* Ru (0001), bare, bis(cyclopentadienyl)dimethylhafnium adsorbed on a full inhibitor layer of trimethoxy(propyl)silane (bound by Si(nPr)(OMe)3 → SiC6H15O3* + ½ H2; 1.9 per nm²), less one molecule per cell,, supercell area of 1.57 nm²: transition-state theory on optB88-vdW//r2SCAN+rVV10 (remark: not checked against measurements; with estimated vibrations) activation energy of non-dissociative desorption at 250 °C (Arrhenius) 1.58 eV, log10 of the rate coefficient for molecular desorption in s⁻¹ at 150 °C 1.5, log10 of the rate coefficient for molecular desorption in s⁻¹ at 250 °C 5.1, log10 of the rate coefficient for molecular desorption in s⁻¹ at 350 °C 7.6
* amorphous Si3N4, surface groups: 4.3 NH2/nm² + 4.3 NH/nm², dicobalt hexacarbonyl tert-butylacetylene adsorbed, supercell area of 1.16 nm²: transition-state theory on r2SCAN+rVV10 (remark: not checked against measurements; a lower, reacted state exists; one patch of a glass that a learned potential made; the slab has a lower form) activation energy of non-dissociative desorption at 250 °C (Arrhenius) 0.87 eV, log10 of the pre-exponential factor for molecular desorption in s⁻¹ at 250 °C 18.8, log10 of the rate coefficient for molecular desorption in s⁻¹ at 150 °C 8.4, log10 of the rate coefficient for molecular desorption in s⁻¹ at 250 °C 10.4, log10 of the rate coefficient for molecular desorption in s⁻¹ at 350 °C 11.7, log10 of the rate coefficient for molecular desorption in s⁻¹ at 450 °C 12.7
* bare C54-TiSi2(001), H2O adsorbed on a full inhibitor layer of trimethoxy(propyl)silane (bound by Si(nPr)(OMe)3 → SiC5H13O2* + CH3O*; 1.3 per nm²), 1.57 nm² cell: transition-state theory on optB88-vdW//r2SCAN+rVV10 (remark: r2SCAN+rVV10 missed its lab check on layers' densities and losses; the slab has a lower form) activation energy of non-dissociative desorption at 250 °C (Arrhenius) 0.76 eV, log10 of the rate coefficient for molecular desorption in s⁻¹ at 150 °C 6.7, log10 of the rate coefficient for molecular desorption in s⁻¹ at 250 °C 8.4, log10 of the rate coefficient for molecular desorption in s⁻¹ at 350 °C 9.6, log10 of the rate coefficient for molecular desorption in s⁻¹ at 450 °C 10.4
* bare tetragonal W2N(001), β-Mo2N-type, bis(ethylcyclopentadienyl)ruthenium adsorbed on a full inhibitor layer of (dimethylamino)trimethylsilane (bound by SiMe3(NMe2) → SiC5H14N* + ½ H2; 2.0 per nm²), supercell area of 1.46 nm²: transition-state theory on optB88-vdW//r2SCAN+rVV10 (remark: not checked against measurements; its electronic state is in doubt; the slab has a lower form; with estimated vibrations) activation energy of non-dissociative desorption at 250 °C (Arrhenius) 1.14 eV, log10 of the rate coefficient for molecular desorption in s⁻¹ at 150 °C 4.7, log10 of the rate coefficient for molecular desorption in s⁻¹ at 250 °C 7.3, log10 of the rate coefficient for molecular desorption in s⁻¹ at 350 °C 9.0
* bare Pt(111), MoCl5 adsorbed on a full inhibitor layer of butanal (bound by butanal → C4H7O* + ½ H2; 5.4 per nm²), 1.67 nm² cell: transition-state theory on optB88-vdW//r2SCAN+rVV10 (remark: not checked against measurements; the adsorbed precursor is ionized, so this holds only at about one per cell; the reference layer relaxed to a lower form; with estimated vibrations) activation energy of non-dissociative desorption at 400 °C (Arrhenius) 0.87 eV, log10 of the rate coefficient for molecular desorption in s⁻¹ at 250 °C 8.4, log10 of the rate coefficient for molecular desorption in s⁻¹ at 400 °C 10.3, log10 of the rate coefficient for molecular desorption in s⁻¹ at 550 °C 11.5
* amorphous SiO2 surface bearing 4.1 OH groups per nm², bis(ethylcyclopentadienyl)ruthenium adsorbed on a full inhibitor layer of (tert-butyl)(dimethylamino)dimethylsilane (bound by SiMe2(tBu)(NMe2) + H* → SiC6H15* + C2H7N; 2.1 per nm²), supercell area of 1.45 nm²: transition-state theory on rev-vdW-DF2//r2SCAN+rVV10 (remark: not checked against measurements; one patch of a glass that a learned potential made; the slab has a lower form; with estimated vibrations) activation energy of non-dissociative desorption at 250 °C (Arrhenius) 0.66 eV, log10 of the rate coefficient for molecular desorption in s⁻¹ at 150 °C 10.4, log10 of the rate coefficient for molecular desorption in s⁻¹ at 250 °C 11.9, log10 of the rate coefficient for molecular desorption in s⁻¹ at 350 °C 12.9
* Rh (111), bare, HfCl4 adsorbed on a full inhibitor layer of aniline (bound by aniline → C6H6N* + ½ H2; 3.0 per nm²), supercell area of 0.99 nm²: transition-state theory on r2SCAN+rVV10 (remark: not checked against measurements; r2SCAN+rVV10's magnetism here may be an artefact; with estimated vibrations) activation energy of non-dissociative desorption at 250 °C (Arrhenius) 1.00 eV, log10 of the pre-exponential factor for molecular desorption in s⁻¹ at 250 °C 17.5, log10 of the rate coefficient for molecular desorption in s⁻¹ at 150 °C 5.6, log10 of the rate coefficient for molecular desorption in s⁻¹ at 250 °C 7.9, log10 of the rate coefficient for molecular desorption in s⁻¹ at 350 °C 9.4
* Co (0001), bare, tetrakis(ethylmethylamido)hafnium adsorbed, supercell area of 1.47 nm²: transition-state theory on r2SCAN+rVV10 activation energy of non-dissociative desorption at 250 °C (Arrhenius) 2.52 eV, log10 of the pre-exponential factor for molecular desorption in s⁻¹ at 250 °C 23.5, log10 of the rate coefficient for molecular desorption in s⁻¹ at 150 °C -6.5, log10 of the rate coefficient for molecular desorption in s⁻¹ at 250 °C -0.8, log10 of the rate coefficient for molecular desorption in s⁻¹ at 350 °C 3.1, log10 of the rate coefficient for molecular desorption in s⁻¹ at 450 °C 5.9
* amorphous HfO2 with 6.7 OH per nm², HfI4 adsorbed on a full inhibitor layer of (dimethylamino)trimethylsilane (bound by SiMe3(NMe2) + H* → SiC3H9* + C2H7N; 2.5 per nm²), 1.19 nm² cell: transition-state theory on rev-vdW-DF2//r2SCAN+rVV10 (remark: not checked against measurements; one patch of a glass that a learned potential made; with estimated vibrations) activation energy of non-dissociative desorption at 250 °C (Arrhenius) 0.58 eV, log10 of the rate coefficient for molecular desorption in s⁻¹ at 150 °C 11.6, log10 of the rate coefficient for molecular desorption in s⁻¹ at 250 °C 13.0
* Cu (111), bare, (cyclopentadienyl)tris(dimethylamido)hafnium adsorbed on a full inhibitor layer of isopropanol (bound by iPrOH → C3H7O* + ½ H2; 3.4 per nm²), less one molecule per cell,, supercell area of 1.48 nm²: transition-state theory on rev-vdW-DF2//r2SCAN+rVV10 (remark: not checked against measurements; with estimated vibrations) activation energy of non-dissociative desorption at 250 °C (Arrhenius) 0.82 eV, log10 of the rate coefficient for molecular desorption in s⁻¹ at 150 °C 9.4, log10 of the rate coefficient for molecular desorption in s⁻¹ at 250 °C 11.3, log10 of the rate coefficient for molecular desorption in s⁻¹ at 350 °C 12.5
* clean TiC (100) facet, bis(cyclopentadienyl)ruthenium adsorbed, supercell area of 1.21 nm²: transition-state theory on optB88-vdW//r2SCAN+rVV10 (remark: not checked against measurements) activation energy of non-dissociative desorption at 250 °C (Arrhenius) 0.59 eV, log10 of the rate coefficient for molecular desorption in s⁻¹ at 150 °C 8.9, log10 of the rate coefficient for molecular desorption in s⁻¹ at 250 °C 10.2, log10 of the rate coefficient for molecular desorption in s⁻¹ at 350 °C 11.1, log10 of the rate coefficient for molecular desorption in s⁻¹ at 450 °C 11.8
* W (110), bare, tetrakis(dimethylamido)hafnium adsorbed on a full inhibitor layer of tris(dimethylamino)(methyl)silane (bound by SiMe(NMe2)3 → SiC5H15N2* + C2H6N*; 1.3 per nm²), less one molecule per cell,, supercell area of 1.48 nm²: transition-state theory on optB88-vdW//r2SCAN+rVV10 (remark: not checked against measurements; with estimated vibrations) activation energy of non-dissociative desorption at 250 °C (Arrhenius) 1.77 eV, log10 of the rate coefficient for molecular desorption in s⁻¹ at 150 °C 2.5, log10 of the rate coefficient for molecular desorption in s⁻¹ at 250 °C 6.6, log10 of the rate coefficient for molecular desorption in s⁻¹ at 350 °C 9.3
* Mo (110), bare, Mo(CO)6 adsorbed on a full inhibitor layer of 3-hexyne (bound by hexyne → C6H9* + ½ H2; 3.3 per nm²), supercell area of 1.54 nm²: transition-state theory on optB88-vdW//r2SCAN+rVV10 (remark: not checked against measurements; with estimated vibrations) activation energy of non-dissociative desorption at 250 °C (Arrhenius) 0.47 eV, log10 of the rate coefficient for molecular desorption in s⁻¹ at 150 °C 10.8, log10 of the rate coefficient for molecular desorption in s⁻¹ at 250 °C 11.9, log10 of the rate coefficient for molecular desorption in s⁻¹ at 350 °C 12.6
* clean TiN (100) facet, Mo(CO)6 adsorbed on a full inhibitor layer of (dimethylamino)dimethyl(octyl)silane (bound by SiMe2(nOct)(NMe2) → SiC12H28N* + ½ H2; 1.1 per nm²), supercell area of 1.78 nm²: transition-state theory on rev-vdW-DF2//r2SCAN+rVV10 (remark: not checked against measurements; with estimated vibrations) activation energy of non-dissociative desorption at 250 °C (Arrhenius) 0.72 eV, log10 of the rate coefficient for molecular desorption in s⁻¹ at 150 °C 10.3, log10 of the rate coefficient for molecular desorption in s⁻¹ at 250 °C 11.9, log10 of the rate coefficient for molecular desorption in s⁻¹ at 350 °C 13.0
* amorphous Al2O3 surface bearing 7.2 OH groups per nm², MoCl5 adsorbed on a full inhibitor layer of FC6H4NH2 (bound by FC6H4NH2 + OH* → C6H5NF* + H2O; 3.6 per nm²), supercell area of 1.11 nm²: transition-state theory on optB88-vdW//r2SCAN+rVV10 (remark: not checked against measurements; one patch of a glass that a learned potential made; the adsorbed precursor is ionized, so this holds only at about one per cell; the slab has a lower form; with estimated vibrations) activation energy of non-dissociative desorption at 400 °C (Arrhenius) 0.89 eV, log10 of the rate coefficient for molecular desorption in s⁻¹ at 250 °C 8.0, log10 of the rate coefficient for molecular desorption in s⁻¹ at 400 °C 9.9, log10 of the rate coefficient for molecular desorption in s⁻¹ at 550 °C 11.1
* disordered RuO2 adlayer on Ru(0001) with surface OH coverage of 3.8 per nm² (model of native RuOx on Ru), bis(ethylcyclopentadienyl)ruthenium adsorbed on a full inhibitor layer of acetylacetone (enol) (bound by Hacac + OH* → C5H7O2* + H2O; 2.5 per nm²), supercell area of 1.57 nm²: transition-state theory on rev-vdW-DF2//r2SCAN+rVV10 (remark: not checked against measurements; its electronic state is in doubt; one patch of a glass that a learned potential made; with estimated vibrations) activation energy of non-dissociative desorption at 250 °C (Arrhenius) 1.03 eV, log10 of the rate coefficient for molecular desorption in s⁻¹ at 150 °C 6.0, log10 of the rate coefficient for molecular desorption in s⁻¹ at 250 °C 8.4, log10 of the rate coefficient for molecular desorption in s⁻¹ at 350 °C 9.9